{"formula": "K2HOBr", "sg": "P21/m", "case": "(100) surface, 6.3 Å film", "xc": "DFT-r2SCAN", "theoretical bandgap energy [eV]": 4.0}